First-principles data

A neutral vacant K site in KTlSe2 (I4/mcm) (32-atom supercell, elemental reference states) was studied in MACE-MPA-0 (machine-learned potential), where its formation energy equals 2.35 eV.
A (100)-oriented surface of Au8Zn2Sn (C2/m) (film thickness 7.1 Å) was studied in DFT (PBEsol), where its surface energy equals 1.06 J/m².
Ag6ZnGa5 (C2/m) was studied in DFT (PBEsol), where its density of states within about 0.4 eV of the Fermi level equals 0.321 states/eV per atom.
A neutral vacant Ti site (site 3 of 4) in Ti8CN3 (P-4m2) (24-atom supercell) was studied in DFT (PBEsol), where its density of states within about 0.4 eV of the Fermi level equals 0.683 states/eV per atom.
Within DFT-LDA, MoPAs (Cmc2_1) is found to have a density of states within about 0.2 eV of the Fermi level of 0.182 states/eV per atom.
Within PET-OMat-S (machine-learned potential), a Te dopant on a Cu site in CuO (P4_2/mmc) (1/16 substitution) is found to have a substitution energy of 0.59 eV.
A (101)-oriented surface of Pd3Al (I4/mcm) (film thickness 6.7 Å) was studied in r2SCAN-L, where its work function equals 4.76 eV.
A Ta dopant on a Ti site (14-fold site) in Ti3NbMn4 (Pmmm) (1/12 substitution) was studied in OFR2, where its density of states within about 0.4 eV of the Fermi level equals 1.016 states/eV per atom.